Calculated properties

Fe3Cr2Ti(PO4)6 [P1]
functional: r2SCAN+U
occupation n_3d per Fe atom: 5.6
barycentre of the filled part of the Fe 3d band referenced to the valence band edge Ev: -7.93 eV
occupation n_3d per Cr atom: 4.1
barycentre of the filled part of the Cr 3d band referenced to the valence band edge Ev: -3.41 eV
occupation n_3d per Ti atom: 1.9
barycentre of the filled part of the Ti 3d band referenced to the valence band edge Ev: -6.44 eV

CrSO4·5H2O [P-1]
functional: r2SCAN+U+rVV10
H–O nearest-neighbor distance: 0.97 Å
S–O nearest-neighbor distance: 1.48 Å
Cr–O nearest-neighbor distance: 2.02 Å

Hf4NiPt3 [Pm]
functional: r²SCAN
electric field gradient Vzz at Ni: 4.42 ×10²¹ V/m²
(Vxx − Vyy)/Vzz at the Ni site: 0.16
Ni quadrupolar coupling constant CQ (absolute value): 17.3 MHz
max. NQR freq. (Ni): 8.69 MHz

BaPO3F [P21/c]
functional: r²SCAN
electron effective mass for density of states calculations: 0.49 m_0
CB effective density of states at 300 K: 8.6e+18 per cm³
energy offset of the second conduction band from the first: 0.68 eV
hole effective mass: 14 m_0
mh* (DOS): 13 m_0
Nv at 300 K: 1.2e+21 per cm³

NH4VP2O7 [P21/c]
functional: r2SCAN+U
average Bader volume of N: 14.9 Å3
average Bader volume of H: 2.5 Å3
average Bader volume of V: 8.0 Å3
average Bader volume of P: 2.8 Å3
average Bader volume of O: 15.5 Å3

CaHfPt [P4/nmm]
functional: r²SCAN
reflectivity at 450 nm: 34 %
reflectivity at 550 nm: 50 %
reflectivity at 633 nm: 51 %
reflectivity at 650 nm: 49 %

ZrTi3N [Pm-3m]
functional: r²SCAN
V/N: 15 Å³ per atom

Ba5Ag3 [I4/mcm]
functional: r²SCAN
orbital-resolved DOS at EF for Ba 5d (eV⁻¹ per Ba atom): 0.89
orbital-resolved DOS at EF for Ag 4d (eV⁻¹ per Ag atom): 0.026

MgAu14Ga [P4/mmm]
functional: r²SCAN
average interband ε₂ between 800 and 2500 nm: 27

Li2SiSe3 [Cmc21]
functional: r²SCAN
CBM effective mass: 0.66 m_0

CuAu8Ge2 [C2/m]
functional: r²SCAN
mean Bader effective charge QB of Cu: 0.37 e
mean Bader effective charge QB of Au: -0.17 e
mean Bader effective charge QB of Ge: 0.50 e

Li2EuGeS4 [I-42m]
functional: r²SCAN
net magnetization: 0.0 μ_B/atom

KNa4BiO5 [C2/m]
functional: r²SCAN
VB1–VB2 splitting: 0.08 eV

Sc5Sn2Si2 [Cmce]
functional: r²SCAN
DOS at EF with SOC: 0.36 per eV per atom

Ca3Cu2Al4 [C2/m]
functional: r²SCAN
ΔEf: -0.2 eV/atom

Y3NbO7 [C2221]
functional: r²SCAN
mh* (∥ a): 1.2 m_0
b-axis hole mass mh,b: 3.0 m_0
hole mass parallel to the c-axis: 3.3 m_0